Relaxed structures from a DFT study of interstitial C at the Lomer edge dislocation in Ge (Fd-3m)

They can include metastable forms and reference structures, such as a clean host or a free molecule. Learned potentials proposed many of the starting structures, and made any amorphous part.

The defect in the dipole's cell (CGe560), relaxed in r2SCAN:
561
Lattice="19.962 -20.1924 -2.0262 19.9653 20.1924 1.9898 0 0 16.0607" pbc="T T T"
Ge 20.057 -18.026 -0.018
Ge 22.16 -16.577 -0.021
Ge 18.175 -16.544 -0.018
Ge 20.499 -12.252 -0.011
Ge 16.583 -12.217 -0.011
Ge 24.507 -12.247 -0.019
Ge 12.654 -12.101 -0.011
Ge 10.646 -10.77 -0.009
Ge 14.657 -10.773 -0.013
Ge 18.556 -10.792 -0.012
Ge 22.509 -10.79 -0.009
Ge 26.572 -10.816 -0.019
Ge 8.652 -6.774 -0.008
Ge 12.642 -6.774 -0.012
Ge 16.513 -6.613 -0.015
Ge 20.388 -6.484 -0.018
Ge 24.423 -6.431 -0.022
Ge 28.559 -6.279 -0.022
Ge 32.666 -6.289 -0.022
Ge 10.646 -5.473 -0.009
Ge 6.789 -5.264 -0.007
Ge 14.504 -5.265 -0.012
Ge 18.345 -5.055 -0.017
Ge 22.325 -5.02 -0.018
Ge 34.832 -4.952 -0.031
Ge 26.392 -4.938 -0.026
Ge 30.606 -4.743 -0.012
Ge 9.399 -1.306 -0.008
Ge 11.89 -1.308 -0.009
Ge 5.643 -0.815 -0.003
Ge 15.642 -0.815 -0.015
Ge 1.616 -0.739 -0.001
Ge 19.668 -0.737 -0.017
Ge 23.705 -0.678 -0.02
Ge 37.506 -0.688 -0.035
Ge 33.4 -0.558 -0.028
Ge 27.815 -0.549 0.027
Ge 19.703 -19.436 1.989
Ge 18.359 -15.127 1.992
Ge 22.34 -15.143 1.989
Ge 20.397 -13.688 1.991
Ge 24.429 -13.719 1.986
Ge 16.509 -13.592 1.997
Ge 10.649 -9.432 1.998
Ge 14.66 -9.431 1.995
Ge 18.561 -9.395 1.994
Ge 22.521 -9.327 2.003
Ge 26.581 -9.306 1.992
Ge 30.618 -9.309 1.985
Ge 8.638 -8.105 2
Ge 12.658 -8.105 1.997
Ge 16.584 -7.982 1.995
Ge 20.488 -7.908 1.993
Ge 24.526 -7.855 2.015
Ge 28.593 -7.784 1.995
Ge 10.646 -4.171 1.999
Ge 6.876 -3.903 2
Ge 14.416 -3.904 1.996
Ge 18.158 -3.637 1.991
Ge 22.134 -3.585 1.989
Ge 26.239 -3.479 1.98
Ge 34.979 -3.495 1.977
Ge 30.623 -3.222 2.022
Ge 8.874 -2.595 1.999
Ge 12.416 -2.597 1.998
Ge 5.202 -2.213 2.004
Ge 16.086 -2.212 1.993
Ge 20.027 -2.143 1.991
Ge 24.04 -2.087 1.992
Ge 37.171 -2.106 1.972
Ge 33.004 -1.973 1.983
Ge 8.276 1.983 2.002
Ge 13.004 1.981 1.994
Ge 4.113 2.125 2.005
Ge 17.166 2.125 1.989
Ge 21.175 2.175 1.981
Ge 36.068 2.22 1.976
Ge 25.11 2.264 1.958
Ge 28.804 2.519 2.017
Ge 32.367 2.556 2
Ge 10.639 3.256 1.998
Ge 6.307 3.512 2.002
Ge 14.971 3.508 1.994
Ge 19.079 3.615 1.989
Ge 23.044 3.671 1.98
Ge 26.839 3.894 1.986
Ge 34.366 3.881 1.987
Ge 30.576 4.113 2.01
Ge 12.669 7.845 1.997
Ge 8.621 7.853 2.002
Ge 16.756 7.926 1.988
Ge 20.763 7.933 1.982
Ge 24.672 7.981 1.983
Ge 28.601 8.097 1.983
Ge 14.692 9.348 1.987
Ge 10.646 9.361 2.001
Ge 18.757 9.378 1.987
Ge 22.701 9.401 1.984
Ge 26.599 9.423 1.983
Ge 24.745 13.583 1.984
Ge 16.842 13.744 1.994
Ge 20.872 13.703 1.99
Ge 22.91 15.137 1.987
Ge 18.933 15.163 1.991
Ge 28.172 -1.94 2.109
Ge 20.056 -18.028 3.998
Ge 22.159 -16.58 3.995
Ge 18.173 -16.546 3.998
Ge 20.496 -12.257 3.998
Ge 16.583 -12.216 4.002
Ge 24.507 -12.249 3.994
Ge 12.653 -12.102 4.004
Ge 10.646 -10.769 4.006
Ge 14.655 -10.774 4.003
Ge 18.556 -10.792 4.001
Ge 22.505 -10.798 3.997
Ge 26.575 -10.82 3.993
Ge 8.656 -6.774 4.008
Ge 12.645 -6.773 4.004
Ge 16.519 -6.609 4.002
Ge 20.399 -6.48 3.999
Ge 24.476 -6.361 4.035
Ge 28.591 -6.252 4.008
Ge 32.736 -6.341 3.967
Ge 10.649 -5.473 4.006
Ge 6.794 -5.264 4.008
Ge 14.508 -5.264 4.004
Ge 18.352 -5.052 4.001
Ge 22.334 -5.009 4.003
Ge 34.879 -4.964 3.98
Ge 30.717 -4.825 3.973
Ge 9.399 -1.307 4.006
Ge 11.889 -1.309 4.006
Ge 5.648 -0.814 4.011
Ge 15.631 -0.815 4
Ge 1.625 -0.738 4.012
Ge 19.64 -0.735 3.997
Ge 23.626 -0.668 3.995
Ge 37.522 -0.688 3.978
Ge 33.431 -0.581 3.998
Ge 7.871 0.564 4.009
Ge 13.409 0.565 4.003
Ge 3.774 0.704 4.013
Ge 17.496 0.709 3.999
Ge 21.504 0.776 3.992
Ge 35.636 0.819 3.983
Ge 25.428 0.919 3.997
Ge 31.832 1.243 4.002
Ge 10.641 4.792 4.006
Ge 6.439 4.975 4.01
Ge 14.845 4.971 4.002
Ge 18.905 5.05 3.996
Ge 22.872 5.091 3.986
Ge 34.462 5.249 3.991
Ge 26.744 5.264 3.989
Ge 30.603 5.457 3.989
Ge 8.593 6.33 4.008
Ge 12.691 6.325 4.004
Ge 16.819 6.465 3.999
Ge 20.841 6.515 3.992
Ge 24.734 6.612 3.991
Ge 28.612 6.766 3.991
Ge 32.599 6.758 3.985
Ge 14.708 10.841 3.993
Ge 18.77 10.824 3.996
Ge 22.707 10.794 3.992
Ge 26.601 10.764 3.991
Ge 24.679 12.212 3.992
Ge 16.774 12.27 3.995
Ge 20.781 12.273 3.995
Ge 12.707 12.355 3.991
Ge 19.122 16.596 3.999
Ge 23.097 16.555 3.996
Ge 21.223 18.044 3.996
Ge 26.459 -4.814 4.055
Ge 29.309 1.191 4.054
Ge 27.525 -0.541 4.186
Ge 19.702 -19.437 6.007
Ge 18.359 -15.128 6.006
Ge 22.34 -15.144 6.003
Ge 20.398 -13.688 6.004
Ge 24.429 -13.72 6
Ge 16.509 -13.592 6.008
Ge 10.649 -9.431 6.014
Ge 14.66 -9.431 6.01
Ge 18.56 -9.396 6.008
Ge 22.511 -9.34 6.002
Ge 26.581 -9.31 5.998
Ge 30.622 -9.313 5.996
Ge 8.638 -8.104 6.016
Ge 12.658 -8.104 6.012
Ge 16.584 -7.982 6.009
Ge 20.487 -7.91 6.005
Ge 24.513 -7.88 6
Ge 28.599 -7.794 5.997
Ge 10.65 -4.171 6.014
Ge 6.884 -3.903 6.016
Ge 14.418 -3.903 6.012
Ge 18.158 -3.634 6.007
Ge 22.129 -3.574 6.004
Ge 35.121 -3.521 5.992
Ge 30.982 -3.384 5.996
Ge 26.357 -3.15 5.999
Ge 8.88 -2.596 6.014
Ge 12.419 -2.596 6.014
Ge 5.215 -2.213 6.019
Ge 16.085 -2.211 6.009
Ge 20.022 -2.137 6.006
Ge 24.015 -2.058 6.004
Ge 33.185 -2.053 5.991
Ge 37.245 -2.113 5.988
C 27.634 -1.559 6
Ge 29.633 -1.27 5.998
Ge 8.277 1.982 6.018
Ge 13.001 1.982 6.01
Ge 4.113 2.123 6.021
Ge 17.158 2.127 6.006
Ge 21.164 2.183 6.003
Ge 36.067 2.219 5.99
Ge 25.064 2.307 6.002
Ge 28.824 2.587 5.996
Ge 32.354 2.558 5.996
Ge 10.638 3.255 6.014
Ge 6.307 3.51 6.017
Ge 14.967 3.51 6.011
Ge 19.069 3.621 6.006
Ge 23.015 3.701 6.004
Ge 26.824 3.905 5.998
Ge 34.361 3.877 5.994
Ge 30.6 4.157 5.996
Ge 8.623 7.85 6.016
Ge 12.673 7.843 6.013
Ge 16.756 7.928 6.009
Ge 20.763 7.933 6.004
Ge 24.671 7.981 6
Ge 28.6 8.099 5.998
Ge 14.693 9.35 6.009
Ge 10.65 9.356 6.015
Ge 18.757 9.379 6.007
Ge 22.7 9.402 6.001
Ge 26.597 9.424 5.999
Ge 24.751 13.582 5.999
Ge 16.872 13.73 6.002
Ge 20.886 13.699 6.003
Ge 22.92 15.137 6.003
Ge 18.953 15.16 6.005
Ge 27.526 -0.54 7.81
Ge 26.46 -4.814 7.944
Ge 29.308 1.193 7.939
Ge 20.057 -18.027 8.014
Ge 22.16 -16.579 8.011
Ge 18.174 -16.546 8.013
Ge 20.496 -12.257 8.012
Ge 16.583 -12.218 8.015
Ge 24.507 -12.249 8.007
Ge 12.654 -12.1 8.019
Ge 10.646 -10.769 8.021
Ge 14.657 -10.773 8.018
Ge 18.556 -10.793 8.014
Ge 22.505 -10.798 8.007
Ge 26.575 -10.82 8.003
Ge 8.656 -6.775 8.025
Ge 12.646 -6.774 8.021
Ge 16.518 -6.612 8.019
Ge 20.399 -6.48 8.01
Ge 24.477 -6.36 7.965
Ge 28.591 -6.252 7.986
Ge 32.736 -6.341 8.023
Ge 10.65 -5.473 8.022
Ge 6.795 -5.264 8.024
Ge 14.508 -5.265 8.02
Ge 18.351 -5.053 8.014
Ge 22.334 -5.009 8.004
Ge 34.88 -4.964 8.004
Ge 30.718 -4.826 8.018
Ge 9.399 -1.307 8.022
Ge 11.888 -1.309 8.021
Ge 5.648 -0.814 8.028
Ge 15.631 -0.815 8.016
Ge 1.625 -0.738 8.031
Ge 19.64 -0.734 8.015
Ge 23.626 -0.666 8.012
Ge 37.522 -0.689 7.998
Ge 33.431 -0.582 7.986
Ge 7.871 0.564 8.026
Ge 13.409 0.566 8.018
Ge 3.774 0.704 8.03
Ge 17.496 0.709 8.015
Ge 21.502 0.779 8.016
Ge 35.636 0.818 7.996
Ge 25.429 0.919 8.007
Ge 31.831 1.242 7.99
Ge 10.643 4.792 8.022
Ge 6.439 4.974 8.025
Ge 14.846 4.971 8.019
Ge 18.906 5.05 8.016
Ge 22.872 5.092 8.021
Ge 34.463 5.249 7.997
Ge 26.745 5.263 8.007
Ge 30.603 5.457 8.002
Ge 8.594 6.329 8.023
Ge 12.692 6.324 8.021
Ge 16.82 6.465 8.018
Ge 20.841 6.516 8.018
Ge 24.735 6.612 8.009
Ge 28.612 6.766 8.005
Ge 32.6 6.759 8.003
Ge 14.707 10.847 8.02
Ge 18.77 10.826 8.017
Ge 22.707 10.795 8.01
Ge 26.601 10.764 8.008
Ge 24.679 12.213 8.008
Ge 16.775 12.275 8.018
Ge 20.781 12.276 8.013
Ge 12.705 12.363 8.021
Ge 19.175 16.59 8.015
Ge 23.118 16.554 8.012
Ge 21.253 18.043 8.011
Ge 28.172 -1.94 9.886
Ge 19.695 -19.436 10.022
Ge 18.359 -15.127 10.021
Ge 22.341 -15.143 10.018
Ge 20.397 -13.687 10.018
Ge 24.429 -13.719 10.014
Ge 16.509 -13.592 10.021
Ge 10.649 -9.434 10.03
Ge 14.658 -9.436 10.029
Ge 18.56 -9.397 10.022
Ge 22.521 -9.327 10.001
Ge 26.581 -9.305 10.005
Ge 30.618 -9.309 10.007
Ge 8.639 -8.106 10.032
Ge 12.659 -8.106 10.028
Ge 16.583 -7.985 10.026
Ge 20.487 -7.909 10.017
Ge 24.526 -7.855 9.986
Ge 28.594 -7.784 9.998
Ge 10.646 -4.171 10.029
Ge 6.876 -3.902 10.032
Ge 14.417 -3.903 10.028
Ge 18.159 -3.636 10.022
Ge 22.135 -3.584 10.017
Ge 26.24 -3.478 10.017
Ge 34.979 -3.495 10.007
Ge 30.623 -3.222 9.969
Ge 8.874 -2.594 10.03
Ge 12.417 -2.596 10.029
Ge 5.202 -2.213 10.035
Ge 16.087 -2.212 10.023
Ge 20.027 -2.142 10.02
Ge 24.04 -2.086 10.013
Ge 37.17 -2.106 10.005
Ge 33.004 -1.974 10.001
Ge 8.277 1.982 10.033
Ge 13.005 1.981 10.027
Ge 4.113 2.123 10.037
Ge 17.166 2.125 10.024
Ge 21.175 2.177 10.028
Ge 36.067 2.218 10.003
Ge 25.111 2.264 10.045
Ge 28.804 2.52 9.976
Ge 32.367 2.555 9.991
Ge 10.64 3.255 10.03
Ge 6.308 3.51 10.033
Ge 14.972 3.509 10.027
Ge 19.077 3.618 10.026
Ge 23.044 3.672 10.027
Ge 26.838 3.895 10.011
Ge 34.366 3.881 10
Ge 30.576 4.114 9.982
Ge 8.624 7.85 10.03
Ge 12.673 7.843 10.029
Ge 16.757 7.928 10.028
Ge 20.763 7.934 10.026
Ge 24.672 7.982 10.017
Ge 28.601 8.097 10.013
Ge 10.651 9.356 10.029
Ge 14.693 9.35 10.03
Ge 18.757 9.38 10.028
Ge 22.701 9.402 10.018
Ge 26.599 9.424 10.016
Ge 24.752 13.582 10.017
Ge 16.871 13.731 10.033
Ge 20.887 13.699 10.024
Ge 22.921 15.137 10.019
Ge 18.954 15.16 10.023
Ge 20.057 -18.026 12.029
Ge 22.16 -16.577 12.026
Ge 18.177 -16.543 12.03
Ge 20.498 -12.252 12.022
Ge 16.581 -12.222 12.032
Ge 24.506 -12.247 12.02
Ge 12.643 -12.123 12.034
Ge 10.647 -10.774 12.037
Ge 14.647 -10.788 12.033
Ge 18.553 -10.794 12.029
Ge 22.509 -10.79 12.013
Ge 26.572 -10.815 12.016
Ge 8.652 -6.774 12.039
Ge 12.641 -6.774 12.035
Ge 16.514 -6.611 12.033
Ge 20.388 -6.484 12.026
Ge 24.423 -6.431 12.022
Ge 28.559 -6.279 12.016
Ge 32.666 -6.288 12.011
Ge 10.646 -5.473 12.037
Ge 6.789 -5.263 12.039
Ge 14.504 -5.265 12.035
Ge 18.346 -5.054 12.029
Ge 22.325 -5.019 12.024
Ge 34.832 -4.951 12.015
Ge 26.392 -4.938 12.024
Ge 30.606 -4.743 12.003
Ge 9.399 -1.306 12.037
Ge 11.89 -1.308 12.037
Ge 5.643 -0.815 12.043
Ge 15.642 -0.815 12.031
Ge 1.616 -0.739 12.045
Ge 19.668 -0.736 12.029
Ge 23.705 -0.678 12.026
Ge 37.507 -0.688 12.012
Ge 33.4 -0.558 12.012
Ge 27.816 -0.549 11.971
Ge 7.869 0.564 12.041
Ge 13.416 0.564 12.034
Ge 3.77 0.704 12.045
Ge 17.514 0.706 12.03
Ge 21.549 0.761 12.027
Ge 25.584 0.832 12.02
Ge 35.627 0.824 12.013
Ge 29.357 1.303 12.017
Ge 31.85 1.296 12.017
Ge 10.643 4.793 12.038
Ge 6.439 4.975 12.04
Ge 14.848 4.971 12.035
Ge 18.91 5.049 12.033
Ge 22.885 5.076 12.035
Ge 34.464 5.247 12.009
Ge 26.749 5.26 12.017
Ge 30.595 5.431 11.995
Ge 8.594 6.33 12.038
Ge 12.693 6.324 12.037
Ge 16.822 6.464 12.036
Ge 20.851 6.507 12.033
Ge 24.737 6.607 12.022
Ge 32.59 6.744 12.006
Ge 28.617 6.761 12.017
Ge 14.709 10.842 12.047
Ge 18.769 10.827 12.036
Ge 22.708 10.793 12.028
Ge 26.603 10.761 12.025
Ge 24.681 12.211 12.025
Ge 16.774 12.272 12.039
Ge 20.782 12.273 12.03
Ge 19.122 16.596 12.03
Ge 23.097 16.556 12.027
Ge 21.223 18.044 12.027
Ge 12.707 12.355 12.05
Ge 19.695 -19.436 14.036
Ge 18.364 -15.122 14.037
Ge 22.342 -15.14 14.034
Ge 20.404 -13.678 14.035
Ge 24.43 -13.714 14.03
Ge 16.51 -13.591 14.044
Ge 10.647 -9.434 14.043
Ge 14.655 -9.437 14.037
Ge 18.555 -9.399 14.038
Ge 22.5 -9.352 14.032
Ge 26.572 -9.317 14.029
Ge 30.609 -9.31 14.026
Ge 8.637 -8.106 14.045
Ge 12.656 -8.106 14.042
Ge 16.579 -7.986 14.038
Ge 20.482 -7.912 14.035
Ge 24.497 -7.9 14.031
Ge 28.584 -7.797 14.027
Ge 10.645 -4.17 14.044
Ge 6.874 -3.901 14.046
Ge 14.418 -3.903 14.042
Ge 18.163 -3.636 14.037
Ge 22.142 -3.588 14.033
Ge 26.258 -3.478 14.029
Ge 34.963 -3.49 14.023
Ge 30.612 -3.224 14.026
Ge 8.874 -2.594 14.045
Ge 12.417 -2.596 14.044
Ge 5.199 -2.213 14.05
Ge 16.09 -2.213 14.039
Ge 20.035 -2.145 14.036
Ge 24.055 -2.097 14.033
Ge 37.161 -2.106 14.019
Ge 28.226 -1.959 14.029
Ge 32.989 -1.969 14.022
Ge 8.276 1.983 14.048
Ge 13.007 1.981 14.041
Ge 17.173 2.123 14.037
Ge 21.192 2.167 14.034
Ge 25.149 2.227 14.032
Ge 36.069 2.222 14.021
Ge 28.828 2.587 14.027
Ge 32.376 2.585 14.026
Ge 10.64 3.255 14.045
Ge 6.307 3.512 14.048
Ge 14.976 3.507 14.042
Ge 19.09 3.61 14.037
Ge 23.072 3.648 14.034
Ge 26.833 3.904 14.028
Ge 34.379 3.894 14.024
Ge 30.603 4.159 14.026
Ge 12.67 7.845 14.044
Ge 8.621 7.853 14.044
Ge 16.757 7.926 14.046
Ge 20.765 7.932 14.037
Ge 24.675 7.976 14.032
Ge 28.606 8.088 14.029
Ge 10.646 9.361 14.043
Ge 18.758 9.378 14.041
Ge 22.704 9.398 14.034
Ge 26.603 9.417 14.03
Ge 24.745 13.584 14.031
Ge 16.842 13.745 14.041
Ge 20.872 13.703 14.036
Ge 22.91 15.138 14.034
Ge 18.933 15.163 14.037
Ge 4.112 2.124 14.052
Ge 14.693 9.348 14.05
Ge 13.415 0.564 16.048
Ge 17.514 0.705 16.044
Ge 21.549 0.761 16.04
Ge 25.584 0.832 16.043
Ge 35.626 0.824 16.028
Ge 29.356 1.303 16.037
Ge 31.85 1.296 16.034
Ge 14.847 4.971 16.048
Ge 18.913 5.044 16.042
Ge 22.886 5.075 16.033
Ge 34.465 5.247 16.039
Ge 26.751 5.259 16.041
Ge 16.827 6.457 16.046
Ge 20.852 6.505 16.039
Ge 24.739 6.606 16.04
Ge 32.591 6.744 16.042
Ge 28.617 6.76 16.04
Ge 18.761 10.831 16.045
Ge 22.703 10.796 16.039
Ge 26.6 10.762 16.036
Ge 14.687 10.864 16.049
Ge 24.677 12.211 16.037
Ge 16.761 12.281 16.047
Ge 20.775 12.276 16.042
Ge 19.114 16.597 16.045
Ge 23.093 16.556 16.042
Ge 21.217 18.044 16.042
Ge 7.869 0.564 16.055
Ge 3.769 0.704 16.059
Ge 10.641 4.794 16.052
Ge 6.439 4.978 16.055
Ge 30.596 5.431 16.057
Ge 8.592 6.333 16.053
Ge 12.691 6.325 16.05
Ge 12.672 12.391 16.051
